DFT results

Within PBE0, the H interstitial complexed with a Sc dopant on a Zr site in monoclinic ZrO2 [P2_1/c, monoclinic] is found to have a binding energy Eb (isolated defects minus complex) for (Sc_{Zr}-H_{i})^{+1} from Sc_{Zr}^{0} + H_{i}^{+1} of 0.25 eV, a binding energy Eb (isolated defects minus complex) for (Sc_{Zr}-H_{i})^{0} from Sc_{Zr}^{-1} + H_{i}^{+1} of 0.44 eV and a binding energy Eb (isolated defects minus complex) for (Sc_{Zr}-H_{i})^{-2} from Sc_{Zr}^{-1} + H_{i}^{-1} of -0.09 eV.